First-principles data

| crystal | space group | method | result |
|---|---|---|---|
| RhRu$_2$V$_5$ | I4/mmm | r2SCAN meta-GGA | nearest neighbours (V–Rh) 2.59 Å; nearest neighbours (V–Ru) 2.59 Å; nearest neighbours (V–V) 2.59 Å |
| TiV14Cr | Cmmm | r2SCAN meta-GGA | nearest neighbours (V–V) 2.52 Å; nearest neighbours (Ti–V) 2.60 Å; nearest neighbours (V–Cr) 2.60 Å |
| Cu$_5$Rb$_3$O$_4$ | P2$_1$/c | r2SCAN meta-GGA | nearest neighbours (Cu–O) 1.80 Å; nearest neighbours (Rb–O) 2.77 Å |
| Sn$_3$InPd | C2/m | r2SCAN meta-GGA | nearest neighbours (Pd–Sn) 2.72 Å; nearest neighbours (Pd–In) 2.73 Å |
| BiSn$_2$La$_5$ | I4/mcm | r2SCAN meta-GGA | nearest neighbours (La–Sn) 3.27 Å; nearest neighbours (La–Bi) 3.58 Å |
| TiCr$_3$La$_3$BaO$_{12}$ | P2/c | r2SCAN+U | nearest neighbours (Ti–O) 1.93 Å; nearest neighbours (Cr–O) 1.96 Å; nearest neighbours (La–O) 2.46 Å; nearest neighbours (Ba–O) 2.64 Å |
| HfZrPd | I4mm | r2SCAN meta-GGA | nearest neighbours (Hf–Pd) 2.84 Å; nearest neighbours (Zr–Pd) 2.94 Å |
| SmPaSe4 | C2/m | r2SCAN+rVV10 | nearest neighbours (Pa–Se) 2.73 Å; nearest neighbours (Sm–Se) 2.90 Å |
| CoPdO3 | R-3 | r2SCAN+U | nearest neighbours (Co–O) 1.99 Å; nearest neighbours (Pd–O) 2.01 Å |
| Ho$_4$Sb$_3$ | I$\bar{4}$3d | r2SCAN+rVV10 | nearest neighbours (Ho–Sb) 3.03 Å |
| Cs$_2$PoOF$_4$ | Cmcm | r2SCAN meta-GGA | nearest neighbours (Po–O) 1.90 Å; nearest neighbours (Po–F) 2.17 Å; nearest neighbours (Cs–F) 2.92 Å |
| Be$_2$RaSi$_2$O$_7$ | Pmn2$_1$ | r2SCAN meta-GGA | nearest neighbours (Be–O) 1.59 Å; nearest neighbours (Si–O) 1.61 Å; nearest neighbours (Ra–O) 2.84 Å |
| Al$_5$Zn$_2$Hf | C2/m | r2SCAN meta-GGA | nearest neighbours (Zn–Zn) 2.52 Å; nearest neighbours (Zn–Al) 2.61 Å; nearest neighbours (Hf–Al) 2.74 Å |
| Rb3CaPb2Br9 | P-3m1 | r2SCAN+rVV10 | nearest neighbours (Ca–Br) 2.82 Å; nearest neighbours (Pb–Br) 2.92 Å; nearest neighbours (Rb–Br) 3.87 Å |
| Ba$_5$Sb$_2$P | C2/c | r2SCAN+rVV10 | nearest neighbours (Ba–P) 3.13 Å; nearest neighbours (Ba–Sb) 3.49 Å |
| ScYTe$_2$ | R3m | r2SCAN+rVV10 | nearest neighbours (Sc–Te) 2.88 Å; nearest neighbours (Y–Te) 3.06 Å |